DFT results

1. Mn2Pd3 in I4/mmm, (105) surface: RPBE DFT-RPBE adsorption energy Ead of molecularly adsorbed O2 -1.39 eV
2. Pd5Ag2Sb(114) surface in #139: RPBE DFT-RPBE adsorption energy Ead of molecularly adsorbed O2 -0.11 eV
3. Cu7Ge(111) surface in #225: RPBE DFT-RPBE adsorption energy Ead of molecularly adsorbed O2 -0.44 eV
4. Pd4Au3Al(112) surface in #12: RPBE DFT-RPBE adsorption energy Ead of molecularly adsorbed O2 -0.71 eV
5. β-MgPd3(111) surface: RPBE DFT-RPBE adsorption energy Ead of molecularly adsorbed O2 -0.76 eV